{"formula": "Ba2InTe4", "sg": "P21/m", "case": "+3% (001) biaxial strain", "xc": "r2SCAN", "largest Ba–ligand distance in the first coordination shell [Å]": 4.316, "strain perpendicular to the (001) plane [%]": -2.301}
{"formula": "Ba6SSe3Te2", "sg": "C2/m", "case": "-0.8% (100) biaxial strain", "xc": "HSE06", "largest Ba–ligand distance in the first coordination shell [Å]": 3.473, "strain perpendicular to the (100) plane [%]": 0.270}
{"formula": "Ba2UP2O10", "sg": "C2/m", "case": "+0.75% (100) biaxial strain", "xc": "HSE06", "largest Ba–ligand distance in the first coordination shell [Å]": 3.342, "strain perpendicular to the (100) plane [%]": -0.540}
{"formula": "BaSrZr2O6", "sg": "Amm2", "case": "+2% (100) biaxial strain", "xc": "PBEsol", "largest Ba–ligand distance in the first coordination shell [Å]": 3.176, "strain perpendicular to the (100) plane [%]": -1.071}
{"formula": "BaSnBi2", "sg": "Cmcm", "case": "+3% (100) biaxial strain", "xc": "r2SCAN", "largest Ba–ligand distance in the first coordination shell [Å]": 4.493, "strain perpendicular to the (100) plane [%]": -4.226}
{"formula": "Ba5SrTi4O14", "sg": "Amm2", "case": "at a pressure of 3 GPa", "xc": "r2SCAN", "largest Ba–ligand distance in the first coordination shell [Å]": 2.844, "(V − V0)/V0 [%]": -2.128}
{"formula": "Ba2HgSbBi", "sg": "Cmc21", "xc": "r2SCAN", "largest Ba–ligand distance in the first coordination shell [Å]": 3.594}
{"formula": "BaAu", "sg": "Pnma", "case": "uniaxial [010] strain of +1.5%", "xc": "r2SCAN", "largest Ba–ligand distance in the first coordination shell [Å]": 3.441, "mean transverse strain ε_trans [%]": -0.734}
{"formula": "Ba2TlPCl2", "sg": "P-6m2", "case": "+3% (0001) biaxial strain", "xc": "r2SCAN", "remark": "doubtful", "largest Ba–ligand distance in the first coordination shell [Å]": 3.565}
{"formula": "orthorhombic perovskite barium metatitanate", "xc": "HSE06", "largest Ba–ligand distance in the first coordination shell [Å]": 2.996}
{"formula": "BaNiPb2", "sg": "Cmcm", "xc": "r2SCAN", "largest Ba–ligand distance in the first coordination shell [Å]": 3.882}
{"formula": "BaCuZn2", "sg": "Cmcm", "xc": "r2SCAN", "largest Ba–ligand distance in the first coordination shell [Å]": 3.160}
{"formula": "BaSr3SeTe3", "sg": "Amm2", "xc": "HSE06", "largest Ba–ligand distance in the first coordination shell [Å]": 3.464}
{"formula": "BT2", "sg": "Pnma", "xc": "r2SCAN", "largest Ba–ligand distance in the first coordination shell [Å]": 3.085}
{"formula": "Ba3Sn5", "sg": "Cmcm", "case": "+2% (001) biaxial strain", "xc": "r2SCAN", "largest Ba–ligand distance in the first coordination shell [Å]": 4.017, "strain perpendicular to the (001) plane [%]": -0.952}
{"formula": "Ba2HgAs2", "sg": "Cmc21", "xc": "HSE06", "largest Ba–ligand distance in the first coordination shell [Å]": 3.485}
{"formula": "Ba2Sr2Se3Te", "sg": "Pmmm", "case": "+1% (001) biaxial strain", "xc": "HSE06", "largest Ba–ligand distance in the first coordination shell [Å]": 3.390, "strain perpendicular to the (001) plane [%]": -0.711}
{"formula": "orthorhombic barium indium oxide", "case": "uniaxial [010] strain of +1%", "xc": "r2SCAN", "largest Ba–ligand distance in the first coordination shell [Å]": 2.879, "mean transverse strain ε_trans [%]": -0.324}
{"formula": "Ba4NiAgO8", "sg": "Cmmm", "case": "uniaxial [100] strain of +2%", "xc": "r2SCAN", "largest Ba–ligand distance in the first coordination shell [Å]": 2.943, "mean transverse strain ε_trans [%]": -0.512}
{"formula": "BaRu2Ge2", "sg": "Fddd", "case": "-1.5% (010) biaxial strain", "xc": "r2SCAN", "largest Ba–ligand distance in the first coordination shell [Å]": 3.710, "strain perpendicular to the (010) plane [%]": 1.262}
{"formula": "BaFePtP2", "sg": "F222", "case": "uniaxial [110] strain of -4.5%", "xc": "PBEsol", "largest Ba–ligand distance in the first coordination shell [Å]": 4.479, "mean transverse strain ε_trans [%]": 0.700}
{"formula": "Na2BaSrB2O6", "sg": "Cm", "case": "+1% (100) biaxial strain", "xc": "HSE06", "largest Ba–ligand distance in the first coordination shell [Å]": 3.449, "strain perpendicular to the (100) plane [%]": -0.655}
{"formula": "Ba3Au4In2", "sg": "C2/m", "case": "uniaxial [010] strain of -1.6%", "xc": "r2SCAN", "largest Ba–ligand distance in the first coordination shell [Å]": 4.058, "mean transverse strain ε_trans [%]": 0.778}
{"formula": "BaTi2AlO6", "sg": "Cm", "case": "uniaxial [001] strain of -2%", "xc": "r2SCAN", "largest Ba–ligand distance in the first coordination shell [Å]": 2.619, "mean transverse strain ε_trans [%]": 0.594}